With B3LYP+SOC, we obtain for ILaO4Sb2 [P4/mmm, #123] a volume of 19 Å³/atom.
With SevenNet-l3i5 (machine-learned potential), we obtain for AlLa6SiZn4 [I4/mmm, #139] a volume of 27 Å³/atom.
Calculations on Ga2SSe3Zn [P1, #1] with r2SCAN yield a mean electron effective mass of 0.18 m_e.
With r2SCAN, we obtain for CoRhIn2O8 [P-1] a formation energy of -1.1 eV/atom.
Calculations on AgAl2LiSe2Te2 [C2, #5] with BEEF-vdW (remark: doubtful) yield a hole mass (harmonic mean over directions) of 0.834 m_e.
Calculations on MgBi2O6 [P-31m] with SevenNet-0 (machine-learned potential) yield a formation energy of -1.2 eV/atom.
Calculations on Pt2Se6Ti [P-3m1, #164] (at 8 GPa) with MGGAC yield a density of states within about 0.2 eV of the Fermi level of 0.207 states/eV per atom.
With PBEsol, we obtain for Al2GeSe [I-42d, #122] (+3% biaxial strain in the (001) plane, other dimensions held) (remark: without LO-TO splitting) a highest zone-center phonon frequency of 361 cm-1.